First-principles data

Formula	Case	Theory	Mean d(O-Cu) of the bonds to the surface [Å]	Mean q<sub>B</sub> of the largest adsorbed fragment of each molecule [e]	Change in surface dipole moment per simulation cell from the uninhibited surface (positive when its positive end faces outward) [e Å]
clean Cu(111) surface	full inhibitor layer of butanoic acid (bound by nPrCOOH → C4H7O2* + ½ H2), 1.48 nm² cell, 6.1 molecules per nm²	r2SCAN+rVV10	2.04	-0.65	1.12